| crystal | system | theory | remark | core-level In 3d5/2 binding energy (from the vacuum level of the adsorbate-free surface, calibrated to one measured line) [eV] |
|---|---|---|---|---|
| bare anatase TiO2(101) | In atom (bonded to 3 C, and to O of the surface) of intact adsorbed InMe3, coverage 0.86 per nm² | HSE06 ΔSCF on r²SCAN+rVV10 geometries | its lab check passed, but had no case like this; its calibration, in a metal, may not carry over | 448.99 |
| Ge(100)-(2×1):H with H–Ge–Ge–H dimers | In atom (in C2H6In; bonded to 2 C, and to Ge of the surface) of reacted InMe3 (split into C2H6In (on Ge) and CH3 (on Ge)), surface coverage 0.78 nm⁻² | HSE06 ΔSCF on r²SCAN+rVV10 geometries | its lab check passed, but had no case like this; its calibration, in a metal, may not carry over; other products may be lower | 449.29 |
| hydroxylated wurtzite ZnO(0001), with 5.6 bridging OH per nm² | In atom (in C2H6InO; bonded to O and C, and to 2 O of the surface) of the adsorbed product of the step O-InEt2* + H2O → O-InEt(OH)* + C2H6 (earlier: InEt3 binds at O-H and loses Et as C2H6), coverage 0.92 per nm² | PBEsol ΔSCF on r²SCAN+rVV10 geometries | its lab check passed, but had no case like this; the slab has an unscreened polarization field; the slab's own field lowers the top's lines by roughly 0.2 eV against the substrate's; its calibration, in a metal, may not carry over; the product may have lower forms | 447.71 |
| OH-terminated bixbyite In2O3(111) with a bridging OH density of 3.4 nm⁻² | surface In atom (bonded to 5 O, and to N of the adsorbate; 1.6 Å below the adsorbate-free surface's top heavy atom) beside the adsorbed product of the step O-H* + ZrCp(NMe2)3 → O-Zr(C5H5)(NMe2)2* + HNMe2, surface coverage 0.56 nm⁻² | HSE06 ΔSCF on r²SCAN+rVV10 geometries | its lab check passed, but had no case like this; its calibration, in a metal, may not carry over; the product may have lower forms | 448.47 |
| F-terminated amorphous HfO2 (6.7 F nm⁻²) | In atom (bonded to 3 C, and to O of the surface) of intact adsorbed InMe3, surface coverage 0.84 nm⁻² | HSE06 ΔSCF on r²SCAN+rVV10 geometries | its lab check passed, but had no case like this; one small patch, and a learned potential made the glass; the surface is metastable, as it has a lower form; its calibration, in a metal, may not carry over | 450.00 |